crystal  space group  case  method  remark  result
trigonal AlIn5P4As2  P3m1  +1.6% (0001) biaxial strain  HSE06  -  lowest Γ-point phonon frequency excluding acoustic modes (imaginary reported as negative) 34.41 cm⁻¹
orthorhombic GaIn3PAs3  Amm2  -  PBEsol  -  formation energy from the elements -0.2 eV atom⁻¹
cubic GaAg3  Pm-3m  -  PBEsol  -  atomic volume 16 Å^3/atom
orthorhombic In3SbSe2  Fmmm  -  AM05  -  N(E) within ~0.4 eV of EF 0.339 states/eV per atom
monoclinic Ga2InBPN3  Cm  -  HSE06  -  lowest Γ-point phonon frequency excluding acoustic modes (imaginary reported as negative) -491.0 cm⁻¹
Nb2CoPd3  C2  -  PBEsol  -  mean bond length at the Pd site for 12-fold coordination 2.748 Å; mean bond length at the Co site for 12-fold coordination 2.739 Å
cubic InRu2Ta  Fm-3m  -  LDA  -  N(E) within ~0.2 eV of EF 0.167 states/eV per atom; mean Fermi velocity ⟨vF⟩ 2.975 10⁵ m/s
monoclinic NiPSe3 (nickel phosphorus triselenide)  C2/m  -  r²SCAN+rVV10  not the ground state  net magnetic moment μ 0.4 μB/atom